* Co1 Ga3 Ti4 in No. 123: r²SCAN volume 14.8 Å³ per atom
* W5Te8 in C2/m: r²SCAN volume 24.1 Å³ per atom